DFT results

According to r²SCAN+rVV10, the band of the C-H stretch of CH3 bonded to Al and Ru (the lower in wavenumber of 2 such; one mode per cell) at the reacting site after the step AlMe3 → AlMe2* + Me* on Ru(0001), with a quarter layer of O in hcp hollows (2×2) (1.0 nm² cell) (remark: such values missed their lab check in r2SCAN+rVV10; the product may have lower forms) has a harmonic vibrational wavenumber ν̃ of 2876 cm⁻¹, an anharmonicity-corrected wavenumber (Morse model) of 2745 cm⁻¹ and a ν̃_harm with H replaced by ²H of 2087 cm⁻¹.

According to rev-vdW-DF2 on r²SCAN+rVV10 geometries, Pb/1H-WSe₂ free-standing monolayer with two adjacent top-face Se monovacancies (one Pb atom) (remark: the same calculation in r2SCAN+rVV10 missed its lab check) has an E_b at the lowest-energy site, relative to the free atom (positive = bound) of 3.05 eV, an energy at the penetration transition state, referenced to the free atom of 2.68 eV, an energy of the most strongly bound site measured from the adatom state on the pristine sheet of -2.11 eV and a transition-state energy of through-layer migration, adatom on the pristine layer as reference of 3.62 eV.

At the r²SCAN+rVV10//rev-vdW-DF2 level, CH₃CH₂I(ads) → CH₃CHI(ads) + H(ads) on Mo(110) at an O precoverage of 10.7 nm⁻² (1.12 nm² cell) (remark: the same calculation in rev-vdW-DF2 missed its lab check on clean surfaces' barriers; the layer has a lower arrangement that the search missed; the layer rearranges into a higher form than its reference, and a lower one may exist; the clean surface's value is doubtful; further bonds break past the saddle) shows an E_TS(covered) − E_TS(clean), both relative to the gas phase of 1.12 eV.

According to HISS, interstitial H in amorphous Ga-Sn oxide (Ga:Sn = 1:1) (Fermi level at the conduction band minimum, against ½H2) (remark: a learned potential made the glass; not checked against measurements; some of its traps are shallow in r2SCAN, and may ionise in a larger cell) has a standard deviation of the defect formation energy across sites (q = -1) of 0.41 eV.

At the r²SCAN on HSE06 geometries level, Ni_Al in corundum (Al₂O₃) (charge -1, spin 1, about C3 symmetry, nucleus: Al with 6 O at 1.89 to 1.94 Å, 2.62 Å from the atom with the most spin) (remark: the isotropic part lacks core polarization) shows an isotropic hyperfine parameter a for ²⁷Al of -1.74 MHz and a ²⁷Al anisotropic hyperfine constant b (A∥ = a + 2b) of 0.97 MHz.

According to HSE06 on r²SCAN geometries, an O atom (bonded to 3 In and 1 Ga; 3.01 Å from the defect) at an O vacancy (charge +2; the missing O was bonded to 4 In; nearest metals In at 2.2 Å, In at 2.4 Å, In at 2.6 Å, In at 2.7 Å and In at 3.5 Å) in a-InGaO (In:Ga = 2:1) (remark: such values missed their lab check; a learned potential made the glass) has an electric quadrupole coupling constant C_Q of the O-17 nucleus of 2.67 MHz.

According to r2SCAN, an O atom (bonded to 2 In and 1 Zn; 2.90 Å from the defect) at interstitial H (charge -1; as a hydroxyl; nearest metals In at 2.4 Å, In at 2.5 Å, Zn at 2.6 Å, In at 2.7 Å and In at 2.8 Å) in a-InZnO (In:Zn = 2:1) (remark: such values missed their lab check; a learned potential made the glass; it may ionize in a larger cell; metals trap two of the electrons, and in HSE06 such forms are almost never as stable as charge +1; includes a lasting rearrangement of the glass) has an electric quadrupole coupling constant C_Q of the O-17 nucleus of 4.47 MHz and a η (EFG) of 0.78.

According to HSE06, an O vacancy with added H near the interface of Al2O3 on GaN(0001) (1.1 Å into the amorphous Al2O3 from interface 1, the Ga face, (0001), of GaN against Al2O3) (remark: one site in one model; the passivant doesn't stay bonded at the defect) has a M_tot (spin) for charge state +3 of 0.00 μ_B, a closest-neighbor bond length of the H atom, to O, charge state +3 of 0.958 Å and an IAO atomic charge of H for the defect in charge state +3 of 0.39 e.